First-principles data

hybrid DFT (HSE06) predicts that MgPb2SSe2 [P3m1] has an electron effective mass of 0.26 electron masses.